Simulation summary

A neutral Cd-on-Te antisite (site 1 of 3) in MgCdSTe (P3m1) (36-atom cell, from the pure elements) was studied in hybrid DFT (HSE06) (remark: doubtful: it includes the strain energy of another functional's geometry), where its formation energy equals 3.17 eV.
A neutral missing Si atom (VSi) (site 1 of 3) in Ge3Si (P3, #143) (Ge-rich limit, 72-atom supercell) was studied in AM05 (remark: doubtful: it includes the strain energy of another functional's geometry), where its formation energy equals 2.26 eV.